| formula | symmetry | system | theory | remark | result |
|---|---|---|---|---|---|
| Hf2CrRh | P4/mmm | (110) surface, 9.0 Å film | GGA-PBEsol | - | vacuum work function 4.21 eV |
| TiNb2Mo3 | P4/mmm | Hf substituting for Nb, 1 in 8 | BEEF-vdW | - | energy of substitution 0.36 eV |
| Cu1 La1 Rh1 Y1 | - | (110)-oriented film, about 10 Å thick, with Pr for the outermost La | GGA-PBEsol | - | average nearest-neighbor distance 2.757 Å; distance between the outermost atomic planes 7.827 Å; nearest-neighbor distance between a substituted site and the rest of the film 2.784 Å |
| trigonal Al3 Cu8 Ru1 | #156 | - | rMS-RPBEl | - | D(E) averaged from about 0.4 eV below to about 0.4 eV above E_F 0.361 states/eV per atom |
| orthorhombic S3 Sc4 | #65 | selenium-on-sulfur substitution (site 1 of 2), 1 in 12 | r²SCAN | - | a-axis length 7.250 Å; lattice parameter b 10.22 Å; unit cell dimension c 3.650 Å; mean distance between the dopant and its 6 nearest neighbours 2.676 Å; volumetric strain based on volume per atom 0.844 % |
| CaY4Rh5 | P4/mmm | (110) surface, 7.2 Å film | HSE12s | doubtful: it includes the strain energy of another functional's geometry | specific surface energy 1.37 J/m^2 |
| CsCl-type MnPd | - | vanadium-on-manganese substitution, 1 in 16 | r²SCAN | not the ground state; doubtful: the run may have ended in a false, metastable or unconverged electronic or spin state | a-axis length 3.113 Å; mean distance between the dopant and its 8 nearest neighbours 2.696 Å; volumetric strain based on volume per atom 0.127 % |
| rhombohedral Pd3 Rh1 Te6 | #146 | chlorine-on-tellurium substitution (site 2 of 2), 1 in 18 | MS-PBEl | doubtful: it includes the strain energy of another functional's geometry | energy of substitution 0.22 eV |